Computed values

crystal, space group, case, method, work function Φ [eV]
(11-3)-oriented As2Sc5 surface, C2/c, -, r2SCAN, 3.38
(001)-oriented CuPZr4 surface, P4/mcc, -, r2SCAN, 4.11
Sc5SbTe4, I4/m, (110) surface, r2SCAN, 3.20
Mn3Rh13, Im-3m, (111) surface, r2SCAN, 4.90
TaRu2, Pnma, (110) surface, r2SCAN+rVV10, 4.31
(100)-oriented A15 triniobium germanide surface, -, -, r2SCAN, 3.75
(10-12)-oriented Fe4HfTa surface, P-3m1, -, r2SCAN+rVV10, 3.89
Ba3ZrRu2O9, P63/mmc, (11-20) surface, r2SCAN, 4.60